crystal & system & method & result \\
\hline
the gas-phase ligand exchange Cu(acac)2 + SiCl4 → Cu(acac)Cl + SiCl3OC(CH3)(CHC(CH3)(O)) & acac: acetylacetonate & ωB97X-D3(BJ) & r_Cu–Cl (new bond in product 1) 2.11 Å; Mayer's bond order for the new copper-chlorine bond in the first-listed product 1.03; Hirshfeld atomic charge of copper in product 1 0.61 e; distance between the newly bonded Si and O atoms in the second product 1.72 Å; Mayer's bond order for the new silicon-oxygen bond in the second-listed product 1.65; q(Si) (Hirshfeld, second product) 0.38 e \\
reactant complex of the gas-phase ligand exchange CuCl + Si(CH3)3(N(CH3)2) → Cu(N(CH3)2) + SiCl(CH3)3 & singlet & ωB97X-D3(BJ) & Cu–Cl distance (bond broken in the reaction) 2.09 Å; Cu–Cl Mayer BO (bond cleaved in the reaction) 0.98; Si–N distance (bond broken in the reaction) 1.80 Å; Si–N Mayer BO (bond cleaved in the reaction) 0.81; copper–nitrogen distance for the bond that the reaction forms 1.96 Å; Cu-N MBO (bond formed on reaction) 0.50 \\